Computed values

With optB88-vdW//r2SCAN+rVV10, we obtain for the reaction O-H* + MoCl5 → O-MoCl4* + HCl at a full inhibitor layer of butanethiol (bound by BuSH + OH* → C4H9S* + H2O; 5.8 per nm²) on hydroxylated hexagonal La₂O₃(0001) slab with a surface OH concentration of 10.0 nm⁻² (1.20 nm² cell) (remark: not checked against measurements; from a constrained structure, not a true saddle; the slab has a lower form; the surface has many forms, and lower ones may exist) a TS energy relative to separated reactants of 4.17 eV, an E_TS − E_IS, with the adsorbed state as initial state (IS) of 4.83 eV and a shift of the transition-state energy by the inhibitor, inhibited less uninhibited surface, each at its best site of 7.65 eV.

With transition-state theory on r2SCAN+rVV10, we obtain for the reaction WOCl4 → WOCl3* + Cl* at a full inhibitor layer of butanethiol (bound by BuSH → C4H9S* + ½ H2; 5.6 per nm²), less one molecule per cell, on clean TiN (100) facet (1.78 nm² cell, gas at 10 Pa) (remark: not checked against measurements; other bonds change too; the adsorbed precursor is ionized, so this holds only at about one per cell; the inhibitors move aside, over an unknown barrier; the reference layer relaxed to a lower form; the top may be a constrained point on the way into the layer; with estimated vibrations) a log10 of the prefactor of the reaction from the adsorbed state in s⁻¹ at 400 °C of 11.2 and a log10 of the first-order rate constant for reaction of the adsorbed species, in s⁻¹, at 400 °C of 5.5.

With optB88-vdW//r2SCAN+rVV10, we obtain for tricarbonyl(trimethylenemethane)ruthenium adsorbed on a full inhibitor layer of butanoic acid (bound by nPrCOOH → C4H7O2* + ½ H2; 6.1 per nm²) on bare Cu(111) (1.48 nm² cell) (remark: not checked against measurements) an adsorption energy for molecular (undissociated) adsorption, negative if favorable of -0.54 eV.

With transition-state theory on optB88-vdW//r2SCAN+rVV10 (no better than guessing on published processes), we obtain for the initial uptake of (cyclopentadienyl)trimethoxohafnium with no inhibitor on bare Cu(111) vs. a-SiO₂ (4.1 OH/nm²) (precursor at 10 Pa) (remark: r2SCAN+rVV10 missed its lab check on sticking probabilities; first steps on ideal surfaces, not a film's selectivity; one patch of a glass that a learned potential made; the limits are for a further step that takes 1 s or no time; the slab has a lower form; this approach missed its lab check on selectivity) a log10 uptake-rate ratio, Cu(111) over SiO₂, at 150 °C (lower bound) of -5.4 and a log10 uptake-rate ratio, Cu(111) over SiO₂, at 350 °C (lower bound) of -7.3.

Calculations on the reaction CCTBA → Co2(CO)5(C6H10)* + CO* (CCTBA = dicobalt hexacarbonyl tert-butylacetylene) on pristine Co(0001) (1.47 nm² cell) with RPBE//r2SCAN+rVV10 (remark: r2SCAN+rVV10 missed its lab check on barriers; from a constrained structure, not a true saddle) yield an E_TS − E_IS, with the adsorbed state as initial state (IS) of 0.33 eV and a TS energy relative to separated reactants of -0.31 eV.

With optB88-vdW//r2SCAN+rVV10, we obtain for MoOCl4 adsorbed on clean TiC (100) facet (1.21 nm² cell) (remark: not checked against measurements) an adsorption energy for molecular (undissociated) adsorption, negative if favorable of -3.67 eV.

Calculations on the reaction Ru(EtCp)* + H2 → RuH* + EtCpH on amorphous Al2O3 with 7.2 OH per nm², carrying the product of O-H* + Ru(EtCp)(NC4H4) → O-Ru(EtCp)* + pyrrole (1.11 nm² cell) with r2SCAN+rVV10 (remark: not checked against measurements; from a constrained structure, not a true saddle; one patch of a glass that a learned potential made; the precursor's own reaction is doubtful; the reference surface relaxed to a lower form; the slab has a lower form) yield an E_TS − E_IS, with the adsorbed state as initial state (IS) of 0.89 eV and a TS energy relative to separated reactants of 0.59 eV.

With transition-state theory on optB88-vdW//r2SCAN+rVV10, we obtain for bis(ethylcyclopentadienyl)ruthenium adsorbed on a full inhibitor layer of phenol (bound by phenol + OH* → C6H5O* + H2O; 4.1 per nm²), less one molecule per cell, on amorphous SiO2 with 4.1 OH per nm² (1.45 nm² cell) (remark: not checked against measurements; one patch of a glass that a learned potential made; the slab has a lower form; with estimated vibrations) an Arrhenius activation energy of molecular desorption at 250 °C of 1.02 eV, a log10 of the molecular desorption rate constant in s⁻¹ at 150 °C of 6.1, a log10 of the molecular desorption rate constant in s⁻¹ at 250 °C of 8.4 and a log10 of the molecular desorption rate constant in s⁻¹ at 350 °C of 10.0.

With transition-state theory on r2SCAN+rVV10, we obtain for the reaction [C6H5FN]* + MoCl5 → Cl* + [C6H5FN]MoCl4* at a full inhibitor layer of FC6H4NH2 (bound by FC6H4NH2 → C6H5NF* + ½ H2; 2.7 per nm²) on bare W(110) (1.48 nm² cell, gas at 10 Pa) (remark: not checked against measurements; each molecule is taken to wait as the bound ion; from a constrained structure, not a true saddle; with estimated vibrations) a log10 of the rate constant of the reverse reaction in s⁻¹ at 400 °C of 5.3.

With transition-state theory on rev-vdW-DF2//r2SCAN+rVV10, we obtain for the reaction Hf(NEtMe)4 → HfC12H32N4(H)* (in which the surface's O-H bond parts, with what it took from the surface in brackets; Hf(NEtMe)4 = tetrakis(ethylmethylamido)hafnium) at a full inhibitor layer of ethanol (bound by EtOH + OH* → C2H5O* + H2O; 5.9 per nm²), less one molecule per cell, on amorphous HfO2 with 6.7 OH per nm² (1.19 nm² cell, gas at 10 Pa) (remark: not checked against measurements; an unconfirmed saddle; crowded by its periodic images; one patch of a glass that a learned potential made; with estimated vibrations) an activation energy for reaction out of the adsorbed state from the Arrhenius equation at 250 °C of 0.70 eV, a log10 of the first-order rate constant for reaction of the adsorbed species, in s⁻¹, at 250 °C of 5.2 and a log10 of the forward turnover frequency in s⁻¹ at 250 °C, neglecting the reverse reaction of -4.1.

Calculations on the reaction RuCp2 → C10H9Ru* + H* (by C-H scission; RuCp2 = bis(cyclopentadienyl)ruthenium) on pristine Ir(111) (1.02 nm² cell, gas at 10 Pa) with transition-state theory on r2SCAN+rVV10 (remark: this method missed its lab check on sticking probabilities; a higher saddle may lie on the way; assumes that the H is carried off; crowded by its periodic images; the adsorbed molecule has a nearly broken bond) yield a log₁₀ of the net reaction rate per surface site (s⁻¹) at 150 °C, side reactions ignored of -0.9, a log₁₀ of the net reaction rate per surface site (s⁻¹) at 250 °C, side reactions ignored of 1.8, a log₁₀ of the net reaction rate per surface site (s⁻¹) at 350 °C, side reactions ignored of 3.5 and a log₁₀ of the net reaction rate per surface site (s⁻¹) at 450 °C, side reactions ignored of 4.1.

Calculations on the reaction N-[C6H12BO2]* + Hf(NMe2)4 → N-Hf(NMe2)3* + [C6H12BO2]NMe2 (Hf(NMe2)4 = tetrakis(dimethylamido)hafnium) at a full inhibitor layer of pinacolborane (bound by HBpin + H* → BC6H12O2* + H2; 1.7 per nm²) on amorphous Si3N4 with 4.3 NH2 and 4.3 NH per nm² (1.16 nm² cell, gas at 10 Pa) with transition-state theory on ωB97M-V//r2SCAN+rVV10 (remark: not checked against measurements; its edge-sharing tetrahedra may be unusually reactive; one patch of a glass that a learned potential made; the slab has a lower form; with estimated vibrations) yield a log₁₀ of the net reaction rate per surface site (s⁻¹) at 150 °C, side reactions ignored of -19.3, a log₁₀ of the net reaction rate per surface site (s⁻¹) at 250 °C, side reactions ignored of -17.2 and a log₁₀ of the net reaction rate per surface site (s⁻¹) at 350 °C, side reactions ignored of -15.8.